Calculated properties

We ran rev-vdW-DF2 on C6H3I3 (P2_12_12_1, orthorhombic) (at 3 GPa) and found that its hole effective mass mh* harmonically averaged over directions is 1.154 m_0.
We ran LDA on FeGe2C6P6 (P-31m) (remark: doubtful) and found that its hole effective mass mh* harmonically averaged over directions is 1.175 m_0.
When C7H7NO3S (P-1) is calculated with N12 (remark: doubtful), the hole effective mass mh* harmonically averaged over directions is 4.681 m_0.
When Cs2PdS2 (Cmc21) is calculated with OFR2, the hole effective mass mh* harmonically averaged over directions is 1.513 m_0.
When MgCdBeSnS4 (I-4) is calculated with LMBJ, the hole effective mass mh* harmonically averaged over directions is 0.540 m_0.
We ran r2SCAN on Ba2SrMgTe4 (P2/m, monoclinic) and found that its hole effective mass mh* harmonically averaged over directions is 0.382 m_0, its isotropic shear modulus μ (Hill approximation) is 18.43 GPa, its E_VRH is 47.03 GPa, its ν_VRH is 0.276 and its longitudinal acoustic velocity (polycrystalline average) is 3.478 km/s.
We ran r2SCAN on YSc2AlN4 (C2/m) and found that its hole effective mass mh* harmonically averaged over directions is 0.420 m_0.
When Ga4Al3Sb3As4 (Imm2, orthorhombic) is calculated with TM, the hole effective mass mh* harmonically averaged over directions is 0.143 m_0.